Task: estimate the HSE06 hybrid DFT result for the H interstitial in magnesium cadmium zinc selenide (Mg₂CdZnSe₄) (I4̄2m, #121).
Answer: transition level above valence band (+1/-1) 1.88 eV and transition level below conduction band (+1/-1) 0.84 eV

Task: estimate the r2SCAN meta-GGA result for the (10-11) surface of MgZnSnF6 (P312) (ending in F over F and Mg, from the bulk band edges).
Answer: electron affinity 2.86 eV

Q: What does HSE06 hybrid DFT give for Zn substituting for Al complexed with a vacant N site in wurtzite AlN?
A: The net spin moment (charge +2) is 0 μB, the net spin moment (charge +1) is 1 μB, the net spin moment (charge 0) is 0 μB, the net spin moment (charge -1) is 1 μB and the net spin moment (charge -2) is 0 μB.

Task: estimate the r2SCAN+rVV10 result for a neutral vacant S site in orthorhombic SiS₂ (Ibam, #72) (S-rich chemical potentials).
Answer: formation energy 2.63 eV

Task: estimate the HSE06 hybrid DFT result for the (111) surface plane of sulvanite-type Cu₃VSe₄ (terminated by 3 Cu, with Se beneath, from the bulk band edges).
Answer: electron affinity 4.73 eV

Task: estimate the r2SCAN meta-GGA result for the (10-11) surface of Sc3HfAl8 (R3m) (ending in half a plane of Al over Sc, 3 Al and Hf).
Answer: work function 3.91 eV

Task: estimate the r2SCAN meta-GGA result for Mg substituting for Ga complexed with a Ga self-interstitial in β-Ga₂O₃.
Answer: binding energy (positive if they attract) (Mg_Ga(-1) + Ga_i(+3) → Mg_Ga–Ga_i(+2)) 1.64 eV and binding energy (positive if they attract) (Mg_Ga(-1) + Ga_i(+1) → Mg_Ga–Ga_i(0)) 0.43 eV

Q: What does HSE06 hybrid DFT give for the (31-1) surface of Y2MgMnO6 (C2/m) (ending in 2 O over O, from the bulk band edges)?
A: The ionization potential is 7.47 eV.

Q: What does HSE06 hybrid DFT give for the (101̄1) surface plane of rubidium niobium vanadium chloride (Rb₂Nb₆VCl₁₈) (R3̄, #148) (Cl-terminated, with V beneath, from the bulk band edges)?
A: The electron affinity is 4.12 eV.

Q: What does HSE06 hybrid DFT give for Pr substituting for Ag in AgInGeTe₄ (I4̄, #82) (remark: further charges may be stable; 4f levels left out)?
A: The transition level above valence band (+2/+1) is 0.84 eV and the transition level below conduction band (+2/+1) is 0.50 eV.

Q: What does r2SCAN+rVV10 give for the (101) surface plane of Ba₂TeF₂ (I4/mmm, #139) (terminated by a half-occupied layer of Te, with F beneath)?
A: The filled surface states above valence top is 0.60 eV and the tensile surface stress averaged over directions is -0.1 N/m.

Task: estimate the r2SCAN meta-GGA result for the (131) surface plane of nickel oxide (Ni₅O₆) (C2/m, #12) (O-terminated, with Ni₅O₄ beneath).
Answer: tensile surface stress averaged over directions 3.1 N/m

Q: What does HSE06 hybrid DFT give for the (011) surface plane of C₇H₃AgN₂O₆ (P2₁/c, #14) (terminated by O (out of CO₂), with O (out of C₃O₂), N, O, CH, H, CON, C, H, C₃O (out of C₃O₂), CO (out of CO₂) and CNH beneath, from the bulk band edges)?
A: The electron affinity is 5.26 eV.

Q: What does r2SCAN meta-GGA give for a neutral vacant O site in In₃(PO₄)₂ (I4̄3d, #220) (lattice site 48e, (x, y, z) = (0.04, 0.38, 0.13), at the O-rich chemical potential)?
A: The unrelaxed formation energy is 4.96 eV and the change of net moment is 0.0 μB.

Q: What does HSE06 hybrid DFT give for the (011) surface of Mn3(BO3)2 (Pnnm) (ending in O over MnO, from the bulk band edges)?
A: The electron affinity is 1.57 eV.

Q: What does r2SCAN meta-GGA give for the (010) surface plane of Mg-Ir-Au compound Mg₈IrAu₂ (C2/m, #12) (Mg₈IrAu₂-terminated, with Mg₈IrAu₂ beneath)?
A: The outer atoms move out from slab middle (Ir) is -0.52 Å and the outer atoms move out from slab middle (Au) is -0.17 Å.